First-principles data

crystal & symmetry & case & functional & remark & result \\
\hline
CaC2 (calcium carbide) & P-1, No. 2 & started as P-1 (form 1) & r²SCAN & doubtful: it includes the strain energy of another functional's geometry & relative total energy (I4/mmm phase taken as zero) 0.23 meV atom⁻¹ \\
CrTiNbN3 & P3m1 & +2.25% biaxial strain in the (10-10) plane & SevenNet-0 (machine-learned potential) & - & E(ε) − E(0) 5.147 meV atom⁻¹; average of the two in-plane principal stresses (tension taken as positive) 3.882 GPa \\
Ti3Co2Cu & P-3m1 & - & MACE-MPA-0 (machine-learned potential) & - & mean atomic volume 13.6 A^3/atom \\
IrCo2 & P-3m1, No. 164 & +2.4% biaxial strain in the (0001) plane, other dimensions held & MACE-MPA-0 (machine-learned potential) & - & E(ε) − E(0) 27.07 meV atom⁻¹; average of the two in-plane principal stresses (tension taken as positive) 13.51 GPa \\
Mn2Cl2BrI & R3m, No. 160 & -0.5% uniaxial strain along [0001] & HSE & - & maximum atom-resolved spin moment 4.582 Bohr magnetons \\
NbSn4S8Se2 & P3m1 & - & r2SCAN+rVV10 & - & mean atomic volume 22.9 A^3/atom \\
V5Ge & P-62m, No. 189 & on the lattice of Ti5Ge & r2SCAN+rVV10 & - & electronic density of states near the Fermi level (within about 0.2 eV) 1.561 states/eV per atom \\
TiV4Nb & F-43m, No. 216 & - & GGA-PBEsol & - & calculated energy gap 0.00 eV \\